{"compound": "reaction Rh(EtCp)(CO)2* + O* → Rh(EtCp)(CO)* + CO2* on Rh(111)", "method": "rev-vdW-DF2", "Rh–C distance in the transition state, breaking bond [Å]": 2.12, "C–O distance in the transition state, forming bond [Å]": 1.80, "rigid-slab imaginary frequency at the first-order saddle point, given as a positive number [cm-1]": 354, "total net Bader charge of the adsorbed species in the TS geometry [e]": -0.64, "E_ZPE(TS) − E_ZPE(IS) [eV]": -0.03}